Simulation summary

Stillinger-Weber (force field) run on monoclinic CdSe3Te2Zn4 (space group Cm, no. 8) finished: volume per atom = 25.9 Å³/atom
PET-OMat-S (machine-learned potential) run on monoclinic Cd3Cl3P (space group Pm, no. 6) finished: B_0 = 18 GPa